DFT results

face-centered cubic Rh (311) (9.1 Å thick film) was studied in DFT (PBE), where its near-Fermi-level density of states (DOS, window half-width ≈ 0.2 eV) equals 1.500 states/eV per atom.

Within DFT (PBE), YFe2Si2 (I4/mmm) is found to have a near-Fermi-level density of states (DOS, window half-width ≈ 0.2 eV) of 0.916 states/eV per atom.